First-principles data

Crystal & Space group & Functional & Result \\
\hline
Sr$_2$YS$_3$ & I4/mmm, No. 139 & DFT (PBEsol) & density 4.16 g/cm³; energy above competing phases 58 meV/atom; states at Fermi level 0.26 per eV per atom \\
Zr2MoAl3 & P4/mmm & r2SCAN meta-GGA & density 5.58 g/cm³; energy above competing phases 204 meV/atom; cohesive energy 4.93 eV/atom; states at Fermi level 0.70 per eV per atom \\
Ni$_3$Pt$_{13}$Cu$_2$ & Cmmm, No. 65 & r2SCAN meta-GGA & density 18.46 g/cm³; energy above competing phases 16 meV/atom; cohesive energy 5.42 eV/atom; states at Fermi level 0.82 per eV per atom \\
post-perovskite NaIrO$_3$ & - & r2SCAN meta-GGA & density 7.83 g/cm³; energy above competing phases -8 meV/atom; cohesive energy 4.53 eV/atom; states at Fermi level 0.39 per eV per atom \\